The band of the bend of CH bonded to two C and Ru (mixed with the wag of CH2 bonded to two C; the 2nd highest in wavenumber of 8 such; one mode per cell) at the reacting site after the step Ru(chd)(CO)3 → Ru(chd)(CO)2* + CO (chd = 1,3-cyclohexadiene) on α-cristobalite SiO₂(101) surface with 4.9 single silanol groups per nm² (supercell cross-section 1.6 nm²) was studied in rev-vdW-DF2 (remark: not checked against measurements; the product may have lower forms), where its infrared intensity (per cell, field normal to the surface) equals 1.1 km/mol.